Calculated properties

formula & space group & system & theory & remark & result \\
\hline
monoclinic In8Mg3Ca3 & C2/m & - & GAM & - & density of states within about 0.4 eV of the Fermi level 0.418 states/eV per atom \\
FeCoPd4 & P4/mmm & (101) surface, 10.5 Å film & GAM & - & density of states within about 0.2 eV of the Fermi level 0.990 states/eV per atom; spin polarisation near the Fermi level -74.59 %; largest spin moment on one atom 3.257 μB \\
monoclinic CdK2SbH(010) & P21/m & 9.6 Å slab & DFT (r2SCAN) & - & ionization potential 3.48 eV \\
Sr2MgAg & Fm-3m & Pb substituting for Mg, 1 in 8 & TM & doubtful: it includes the strain energy of another functional's geometry & substitution energy -1.36 eV \\
triclinic MoHf2O6 & P-1 & W_Mo, 1-in-4 replacement & HISS & doubtful: the cell's symmetry or starting geometry may have kept it from a lower structure & calculated widest gap near the Fermi level 1.363 eV; calculated gap between filled and empty levels 0.077 eV \\
trigonal SnPb2S2Te & P-3m1 & - & hybrid DFT (HSE06) & - & calculated band gap 0.58 eV \\
orthorhombic RuBeSi & Fmm2 & - & PBEsol+DMFT & - & largest lasting moment of a d shell in the paramagnet 0.000 μB; largest instantaneous moment of a d shell 1.358 μB \\
rhombohedral ZnNi2IrSc4 & R-3m & Zn_Ir⁰, supercell size: 32 atoms & DFT (r2SCAN) & - & mean outward shift of the defect site's first shell of neighbours 0.038 Å; largest shift of a host atom 0.049 Å \\
monoclinic Ni5Pd2Co2 & C2/m & - & PBEsol+SOC & - & density of states within about 0.2 eV of the Fermi level 1.152 states/eV per atom; largest spin moment on one atom 1.814 μB; largest orbital moment on one atom, in size 0.080 μB \\
wakefieldite (VYO4) & - & Ge_V, 1-in-6 replacement & DFT (r2SCAN) & - & lattice constant a 7.130 Å; lattice constant c 6.319 Å; mean distance from the doped site to its 4 nearest neighbours 1.752 Å; change in volume per atom 0.348 % \\
rhombohedral CdAt2 & R-3m & free-standing 2D crystal, thickness of 2 layers & PBEsol+D3 & - & calculated band gap 1.68 eV \\
D022 MoNi3 & I4/mmm & (100) surface, 7.1 Å film & vdW-DF3-opt2 & - & calculated band gap 0.00 eV \\